With r²SCAN, we obtain for Ba2O6PbSn [Fm-3m, No. 225] a volume of 14.9 Å³/atom.

Calculations on Al6CoNiRu [P-3m1, No. 164] (+2% (0001) biaxial strain) with GGA-PBEsol yield a lattice constant a of 4.100 Å, a lattice constant c of 19.34 Å, a density of 4.488 g/cm³, a mean distance to the nearest neighbour of 2.437 Å, a shortest distance from Ru to its first shell of neighbours of 2.495 Å and a longest distance from Ru to its first shell of neighbours of 2.530 Å.

With GGA-PBE, we obtain for FO7Sb3 [Cmmm, No. 65] (+2% (010) biaxial strain) a density of states within about 0.4 eV of the Fermi level of 0.113 states/eV per atom and a mean in-plane stress, positive in tension of 7.515 GPa.

With non-SCC DFTB (tight binding), we obtain for C3Si5 [P-43m, No. 215] (+1.5% (001) biaxial strain) a lowest optical phonon at the zone centre (negative if imaginary) of 225.4 cm⁻¹.

Calculations on RbZn2BO3Cl2 [R32] with GGA-PBE yield a formation energy of -1.86 eV/atom.

Calculations on NiO3Rb4 [P-1, No. 2] with r²SCAN yield a net magnetic moment of 0.25 μB/atom.

With GFN1-xTB (tight binding), we obtain for face-centered cubic platinum an elastic constant C11 of 196.4 GPa, an elastic constant C12 of 191.7 GPa and an elastic constant C44 of -23.23 GPa. Measurements on it find a C11 of 346.7 GPa (single crystal, 300 K), a C12 of 250 GPa (single crystal) and a C44 of 76 GPa (fcc).

Calculations on manganese disulfide [Pnnm, No. 58] (uniaxial strain ∥ [100]: -0.75%) with GGA-PBE yield a net magnetic moment of 0.00 μB/atom.

With GGA-PBE, we obtain for HfO6Pb2Zr [Pmm2, No. 25] a formation energy of -2.54 eV/atom.

Calculations on Pt5Se4 [P21/c] with WC yield a density of states within about 0.4 eV of the Fermi level of 0.341 states/eV per atom.

With MACE-MPA-0 (machine-learned potential), we obtain for CuIn4Pd [I422, No. 97] a lowest optical phonon at the zone centre (negative if imaginary) of 63.70 cm⁻¹.

With MACE-MPA-0 (machine-learned potential), we obtain for AlIn2P3 [I-4m2, No. 119] (at the lattice parameters of In2AlAs3) a shear modulus (Hill average) of 31.08 GPa, a Young's modulus (Hill average) of 76.10 GPa, an elastic constant C11 of 94.24 GPa, an elastic constant C12 of 12.33 GPa, an elastic constant C13 of 31.73 GPa and an elastic constant C33 of 73.88 GPa.